elementary step CHNH* + * → CNH* + H* on Ru(0001); rev-vdW-DF2 (remark: this method missed its lab check); activation barrier from the adsorbed reactant: 0.76 eV
ring opening of adsorbed cyclo[BBB] to adsorbed BBB on Mo(321); RPBE//rev-vdW-DF2; activation barrier from the adsorbed reactant: 0.15 eV
the reaction SiCl2SiCl3* → SiCl3* + SiCl2* on Si-terminated tetragonal MoSi2(112) precovered with 7.3 N per nm², 1.24 nm² cell; RPBE//rev-vdW-DF2 (remark: the surface itself rearranges; the layer has a lower arrangement that the search missed; may include a further rebuilding of the surface; a lower path, on which other bonds change too, may exist); activation barrier from the adsorbed reactant: 1.80 eV
HF* decomposition to F* and H* over the silicon-terminated (021) facet of C49 TiSi2 (indexed with a < c < b); rev-vdW-DF2 (remark: this method missed its lab check); activation barrier from the adsorbed reactant: 0.04 eV; energy of the transition state relative to the gas-phase reactant: -0.21 eV
elementary step BHCl* + * → BH* + Cl* on Rh(211); r2SCAN+rVV10//rev-vdW-DF2 (remark: the same calculation in rev-vdW-DF2 missed its lab check; the slab's lower magnetic state isn't used); activation barrier from the adsorbed reactant: 0.24 eV
the reaction N2H4* → 2 NH2* on Ir(111) precovered with 3.9 NH per nm², 1.03 nm² cell; optB88-vdW//rev-vdW-DF2 (remark: the same calculation in rev-vdW-DF2 missed its lab check on clean surfaces' barriers; the layer has a lower arrangement that the search missed; the search may have missed a lower arrangement of the layer); activation barrier from the adsorbed reactant: 0.40 eV; reverse activation barrier from the separately adsorbed products: 1.18 eV; energy of the transition state less that on the clean surface, both relative to the gas: 0.64 eV
the reaction SiHCl* → SiCl* + H* on Ni/Si-terminated NiSi(010) (axes b < a < c); RPBE//rev-vdW-DF2 (remark: the saddle has no imaginary mode on a rigid slab); activation barrier from the adsorbed reactant: 0.30 eV
the reaction PF3* → PF2* + F* on Si-terminated Mo3Si(110); rev-vdW-DF2 (remark: this method missed its lab check); activation barrier from the adsorbed reactant: 0.84 eV; energy of the transition state relative to the gas-phase reactant: -0.60 eV
reaction CpH* → (Cp)* + H* on Ni-terminated δ-Ni2Si(100) (axes b < a < c); r2SCAN+rVV10//rev-vdW-DF2 (remark: the same calculation in rev-vdW-DF2 missed its lab check); activation barrier from the adsorbed reactant: 1.07 eV; energy of the transition state relative to the gas-phase reactant: -1.34 eV